Calculated properties

Task: estimate the r2SCAN result for trigonal HfPdSi (space group P31m, No. 157).
Answer: density of states within about 0.4 eV of the Fermi energy 0.388 states/eV per atom

Q: What does PBEsol give for Si incorporated on the C sublattice in WC-type molybdenum monocarbide (1 out of 18)?
A: The density of states within about 0.4 eV of the Fermi energy is 0.257 states/eV per atom.